Simulation summary

| compound | symmetry | case | method | result |
|---|---|---|---|---|
| Pt5Ga3 | Pbam, no. 55 | uniaxial strain ε = -3% along [001] | rVV10 | density of states within about 0.4 eV of the Fermi level 0.287 states/eV per atom |
| SrAuS2 | C2/m, no. 12 | - | LC-ωPBE | theoretical smallest direct gap 6.245 eV |